Calculations on Cs2TlInI4 (space group P2/m, no. 10) with SCAN (remark: doubtful: it includes the strain energy of another functional's geometry) yield a mixing enthalpy with respect to P-3m1 CsTlI2 and P-3m1 CsInI2 of 0.008 meV per atom.